DFT results

Within HSE, V_O near the HfO2/Ge(001) interface (HfO2/Ge(001) interface 1 (upper Ge face), 3.4 Å into the a-HfO2, site coordinated by 3 Hf) (remark: one site in one model; the defect moves or rebonds away from this site) is found to have a total spin magnetic moment (q = 0) of 0.00 μ_B and a shortest Hf-Hf distance across the vacancy in charge state 0 of 3.91 Å.
an interface-adjacent O vacancy in the SiO2/4H-SiC(1-100) heterostructure (1.3 Å from interface 1 in a-SiO2, coordinated by 2 Si) was studied in HSE (remark: one site in one model), where its total spin magnetic moment (q = +1) equals 1 μ_B, its shortest Si-Si distance across the vacancy in charge state +1 equals 3.87 Å and its max. Hirshfeld spin per atom (Si, q = +1) equals 0.61 μ_B.
one H2 molecule on free-standing monolayer 1H-MoS2 with a vacancy of one Mo and all its six S neighbours (dissociated and chemisorbed) was studied in HSE06-D3(BJ) on r²SCAN+rVV10 geometries (remark: one such state, which may not be the lowest), where its total spin magnetic moment equals 4 μ_B and its computed Eg at Γ (74-atom periodic sheet) equals 0.58 eV.
O interstitial near the amorphous La2O3/amorphous SiO2 interface (inside the amorphous La2O3 film, 5.3 Å off interface 1, +2 state bonded to 3 lanthanum and 1 oxygen, -2 state bonded to 4 lanthanum) was studied in HSE (remark: one site in one model), where its total spin magnetic moment (q = +2) equals 0.00 μ_B, its shortest bond length of the O atom, to O, charge state +2 equals 1.459 Å and its intrinsic atomic orbital (IAO) partial charge of O in charge state +2 equals -0.40 e.
Within HSE, an O vacancy with 2 N in place of 2 O beside it near the interface of Al2SiO5 on GaN(0001) (0.8 Å into amorphous Al2SiO5 from interface 1 (Ga face, (0001), of GaN)) (remark: one site in one model; involves a charge at which two N have bonded as N2 or its anion; the defect moves or rebonds away from this site) is found to have a total spin magnetic moment (q = +2) of 0.00 μ_B.
an O vacancy with added S near the interface of HfO2/SiO2 on Si(001) (0.1 Å inside the amorphous SiO2 layer from interface 1, the top (001) Si face) was studied in HSE (remark: one site in one model; the defect moves or rebonds away from this site), where its total spin magnetic moment (q = +2) equals 0.00 μ_B, its shortest bond distance from the S atom, to a neighbouring Si, charge state +2 equals 2.041 Å and its intrinsic atomic orbital (IAO) partial charge of S in charge state +2 equals -0.35 e.
Within HSE, the oxygen vacancy after NH addition in the near-interface region of an all-amorphous SiO2-on-InGaZnO4 stack (model #2) (d_int = 0.5 Å (in a-InGaZnO4, from interface #1)) (remark: one site in one model; the passivant doesn't stay bonded at the defect) is found to have a total spin magnetic moment (q = +6) of 0.00 μ_B.
Sb on Si's site near the interface of SiO2 on Si(001) (model 3) (1.2 Å from interface 2 in a-SiO2, coordinated by 4 O) was studied in HSE (remark: one site in one model), where its total spin magnetic moment (q = 0) equals 1 μ_B, its shortest bond distance from the Sb atom, to a neighbouring O, charge state 0 equals 1.917 Å, its intrinsic atomic orbital (IAO) partial charge of Sb in charge state 0 equals 1.55 e and its max. Hirshfeld spin per atom (Si, q = 0) equals 0.43 μ_B.
a dangling bond on a Ga atom bonded to three N, with H added, near the interface of SiO2 on the polar orientations of Al0.25Ga0.75N (site in Al0.25Ga0.75N, distance to interface 1 = 0.6 Å, Al0.25Ga0.75N(0001) metal face next to SiO2) was studied in HSE (remark: one site in one model), where its total spin magnetic moment (q = 0) equals 0.00 μ_B.
Within r²SCAN+rVV10, one F atom on free-standing single-layer 1H-WSe2 with an opposite-face Se divacancy of minimal separation (at the penetration transition state) (remark: bonds of the sheet break open) is found to have a total spin magnetic moment of 1 μ_B.
an N vacancy in the near-interface region of Si3N4 on polar-face Al0.25Ga0.75N (5.0 Å into amorphous Si3N4 from interface 1 (metal-polar Al0.25Ga0.75N(0001)/Si3N4), site bonded to 3 Si) was studied in HSE (remark: one site in one model; its rebonding leaves an atom further out short of a bond), where its total spin magnetic moment (q = +3) equals 0.00 μ_B and its shortest Si-Si distance across the vacancy in charge state +3 equals 3.10 Å.
the C vacancy (V_C) near the Al2O3/4H-SiC(0001) interface (in 4H-SiC, 1.4 Å from Si-face Al2O3/4H-SiC(0001) interface 1, site coordinated by 4 Si) was studied in HSE (remark: one site in one model; the defect moves or rebonds away from this site), where its total spin magnetic moment (q = +1) equals 1 μ_B, its shortest Si-Si distance across the vacancy in charge state +1 equals 3.08 Å and its max. Hirshfeld spin per atom (Si, q = +1) equals 0.47 μ_B.
Within HSE, a regular Si-Si bond with added 2 H near the interface of SiO2 on relaxed Si0.5Ge0.5(001) (0.7 angstroms inside the Si0.5Ge0.5 from interface 2) (remark: one site in one model; the passivant doesn't stay bonded at the defect) is found to have a total spin magnetic moment (q = +2) of 0.00 μ_B.
N on O's site near the interface of amorphous Al2O3 on amorphous InGaZnO4 (2.7 Å into the amorphous InGaZnO4 from interface 2, at a site bonded to 1 Ga + 2 In + 1 Zn) was studied in HSE (remark: one site in one model), where its total spin magnetic moment (q = +1) equals 0.00 μ_B, its shortest bond distance from the N atom, to a neighbouring O, charge state +1 equals 1.440 Å and its intrinsic atomic orbital (IAO) partial charge of N in charge state +1 equals -0.52 e.
Within HSE, N on O's site with added H near the interface of amorphous Al2O3 on amorphous InGaZn4O7 (0.3 Å into the amorphous Al2O3 from interface 1) (remark: one site in one model) is found to have a total spin magnetic moment (q = +4) of 0.00 μ_B.
Within HSE, a Si monovacancy in the vicinity of the Si0.75Ge0.25(110)/SiO2 interface with Si0.75Ge0.25 biaxially strained to the Si lattice parameter (depth in Si0.75Ge0.25 = 6.7 Å relative to interface 1, first-shell neighbours 2×Ge, 2×Si) (remark: one site in one model) is found to have a total spin magnetic moment (q = 0) of 0.00 μ_B and a shortest Si–Ge separation across the vacancy, charge state 0 of 2.92 Å.